Calculated properties

ωB97M-V/SMD//B3LYP-D4 gives TS2 (Ge–Si hydrolysis assisted by H$_{3}$PO$_{4}$, SiGe model cluster GeH$_{2}$(OH)-SiH$_{3}$, aqueous phase) (3 further explicit waters, etchant at 1 mol/L, direct path with no adduct; at this point: 3 H transfers) an IAO atomic charge at the Ge centre of 1.19 e and an intrinsic atomic orbital (IAO) charge of the departing silicon of -0.09 e.

ωB97M-V/SMD//B3LYP-D4 gives the third transition state in the aqueous cleavage of the Ge-Ge bond of GeH(OH)2-GeH3 (a cluster model of germanium) by HF with H3O⁺ (3 further explicit waters, etchant at 1 mol/L, its parts already together, associative path; at this point: 2 H transfers) an IAO atomic charge at the Ge centre of 1.60 e and an intrinsic atomic orbital (IAO) charge of the departing germanium of -0.29 e.

ωB97M-V/SMD//B3LYP-D4 predicts that the third transition state in the aqueous cleavage of the Ge-Ge bond of GeH2-Ge on an edge of a ten-atom cage cut from germanium and capped with H, as on a (100) face (a cluster model of germanium) by F⁻ (3 further explicit waters, etchant at 1 mol/L, direct path with no adduct; at this point: Ge-F breaks and H transfer) has an IAO atomic charge at the Ge centre of 0.70 e and an intrinsic atomic orbital (IAO) charge of the departing germanium of -0.17 e.

ωB97M-V/SMD//B3LYP-D4 predicts that the intermediate in the aqueous cleavage of the Ge-Ge bond of Ge(GeH3)2(OH)-GeH3 (a cluster model of germanium) by OH⁻ with N(CH3)4⁺ (3 further explicit waters, etchant at 1 mol/L, its parts already together, direct path with no adduct; at this point: with the bond broken and a new group on the center) has an IAO atomic charge at the Ge centre of 0.88 e and an intrinsic atomic orbital (IAO) charge of the departing germanium of -0.40 e.